Q: What does r²SCAN give for interstitial silver in a-O0.6Sc0.4 (site-averaged) (remark: the same calculation in HSE06 failed its lab check; a learned potential made the glass)?
A: The transition level above valence band (+3/+2) is 0.70 eV, the transition level above valence band (+2/+1) is 0.48 eV, the transition level above valence band (+1/0) is 3.48 eV, the transition level above valence band (0/-1) is 3.06 eV, the transition level above valence band (+3/+1) is 0.59 eV and the transition level above valence band (+1/-1) is 3.27 eV.